Simulation summary

crystal, space group, case, method, work function φ [eV]
Hf4CuZn3(110) surface, P4/mmm, t_film = 6.8 Å, hybrid DFT (HSE06), 4.3
CoPt8(100) surface, I4/mmm, t_film = 4.1 Å, DFT (r2SCAN), 5.0